The reaction H* + H* → H2(g) (recombinative desorption) at neighbouring atoms of two dimers in one row (Si-H and Si-H) on H-covered Si(001)-2×1, with one Sn atom just under the site (2.36 nm² cell) was studied in transition-state theory on HSE06-D3(BJ)//r²SCAN+rVV10 (remark: r2SCAN+rVV10 missed its lab check on barriers), where its log k (base 10, s⁻¹), 400 °C equals -2.2, its log k (base 10, s⁻¹), 600 °C equals 1.7, its log k (base 10, s⁻¹), 800 °C equals 4.2 and its log k (base 10, s⁻¹), 1000 °C equals 5.9.

Within transition-state theory on rev-vdW-DF2//r²SCAN+rVV10, the reaction SiH4(g) → SiH3* + H* (dissociative adsorption) at the two atoms of one dimer (bare Si and bare Si) on clean Si(001)-(2×1) under −3.0% biaxial strain (A = 2.22 nm² per surface cell) (remark: r2SCAN+rVV10 missed its lab check on barriers) is found to have a log10 k (s⁻¹) for barrier crossing from the adsorbed state, 800 °C of 10.3 and a log10 k (s⁻¹) for barrier crossing from the adsorbed state, 1000 °C of 10.5.

Within transition-state theory on r²SCAN+rVV10, the reaction Cl* + H* → HCl(g) (recombinative desorption) at the two atoms of one dimer (Si-Cl and Si-H) on otherwise clean Si(001)-2×1 with one Sb atom occupying the closest equivalent top site that is not bonded to the site (A = 2.36 nm² per surface cell) (remark: this method missed its lab check on barriers; the products lie above the transition state; the saddle may be that of another motion) is found to have a log k (base 10, s⁻¹), 400 °C of -5.5, a log k (base 10, s⁻¹), 600 °C of -0.9, a log k (base 10, s⁻¹), 800 °C of 2.1 and a log k (base 10, s⁻¹), 1000 °C of 4.1.

Within transition-state theory on ωB97M-V//r²SCAN+rVV10, the reaction N-H* + HfCl4 → N-HfCl3* + HCl (first ligand exchange) on aminated monoclinic HfO2(001), with 3.8 bridging NH2 and 3.8 bridging OH per nm² (A = 1.06 nm² per surface cell) (remark: r2SCAN+rVV10 missed its lab check on barriers; other bonds change too; the products lie above the transition state) is found to have a log10 k (s⁻¹) for barrier crossing from the adsorbed state, 100 °C of -11.9, a log10 k (s⁻¹) for barrier crossing from the adsorbed state, 200 °C of -6.7, a log10 k (s⁻¹) for barrier crossing from the adsorbed state, 300 °C of -3.3 and a log10 k (s⁻¹) for barrier crossing from the adsorbed state, 400 °C of -0.9.

Within transition-state theory on ωB97M-V//r²SCAN+rVV10, the reaction Si2H6(g) + H* → Si2H5* + H2(g) (exchange with a surface group; the molecule's Si atom gives one of its own H atoms to the leaving group, and takes the surface's) at a surface Ge atom next to Si on Si(001)-(2×1)-H surface (A = 2.36 nm² per surface cell) (remark: not checked against measurements) is found to have a log10 k (s⁻¹) for barrier crossing from the adsorbed state, 800 °C of 3.3 and a log10 k (s⁻¹) for barrier crossing from the adsorbed state, 1000 °C of 5.0.

The reaction SiH2Cl* → SiH2* + Cl* (decomposition of an adsorbed fragment; the group's Cl moves to a surface Si atom that is three or more bonds from its site, and its Si atom bonds to a surface Si atom that is two bonds from its site) at the two atoms of one dimer (Si-SiH2Cl and Si-Cl) on otherwise clean Si(001)-2×1 with one P atom occupying the closest equivalent top site that is not bonded to the site (A = 2.36 nm² per surface cell) was studied in transition-state theory on rev-vdW-DF2//r²SCAN+rVV10 (remark: r2SCAN+rVV10 missed its lab check on barriers; a state with two lone dangling bonds may have a lower, spin-polarized form), where its log k (base 10, s⁻¹) relative to the beginning of the reaction pathway, T = 400 °C equals 8.2, its log k (base 10, s⁻¹) relative to the beginning of the reaction pathway, T = 600 °C equals 9.0, its log k (base 10, s⁻¹) relative to the beginning of the reaction pathway, T = 800 °C equals 9.6 and its log k (base 10, s⁻¹) relative to the beginning of the reaction pathway, T = 1000 °C equals 9.9.

Within transition-state theory on RPBE//r²SCAN+rVV10, the reaction O-H* + TiCl4 → O-TiCl3* + HCl (first ligand exchange) on hydroxylated m-ZrO$_{2}$($\bar{1}$11) with 4.5 bridging OH groups per nm² (A = 1.33 nm² per surface cell) (remark: r2SCAN+rVV10 missed its lab check on barriers) is found to have a log10 k (s⁻¹) for barrier crossing from the adsorbed state, 100 °C of 7.2, a log10 k (s⁻¹) for barrier crossing from the adsorbed state, 200 °C of 8.3, a log10 k (s⁻¹) for barrier crossing from the adsorbed state, 300 °C of 9.0 and a log10 k (s⁻¹) for barrier crossing from the adsorbed state, 400 °C of 9.5.

The reaction H* + H* → H2(g) (recombinative desorption) at neighbouring atoms of two dimers in one row (Ge-H and Ge-H) on Ge(001)-(2×1):H at an in-plane strain of −3.0% (A = 2.41 nm² per surface cell) was studied in transition-state theory on RPBE//r²SCAN+rVV10 (remark: r2SCAN+rVV10 missed its lab check on barriers), where its log k (base 10, s⁻¹), 300 °C equals 3.1, its log k (base 10, s⁻¹), 400 °C equals 4.8 and its log k (base 10, s⁻¹), 500 °C equals 6.1.